rhombohedral GaInZnO4 (space group R3m, rhombohedral), Mn-for-Zn substitution (Mn_Zn), ordered structure, charge state +3, 2 unpaired electrons
functional: GGA-PBEsol
remark: its small supercell probably lowers the symmetry
d(Mn–O) for the 2 closest O atoms: 1.72 angstrom
Mn–O bond-stretching stiffness for each of the 2 O atoms closest to Mn: 19.2 eV/Å²
distance between Mn and its 3rd closest O neighbor: 1.74 angstrom
k_stretch(Mn–O) for the 3rd nearest O: 17.8 eV/Å²
Mn–O distance (4th nearest O atom): 1.80 angstrom
Mn–O stretching force constant for the 4th nearest O atom: 9.6 eV/Å²